Simulation summary

Compound  System  Method  Remark  Isotropic part of the ¹³⁹La hyperfine tensor [MHz]  b(¹³⁹La) (A∥ = a_iso + 2b) [MHz]
A-type La2O3  Zn_La, charge +1, spin 1, about Cs symmetry, nucleus: La with 7 O at 2.34 to 2.77 Å, 2.76 Å from the atom with the most spin  r²SCAN on HSE06 geometries  a lower, rearranged state exists; the isotropic part lacks core polarization  -11.6  0.91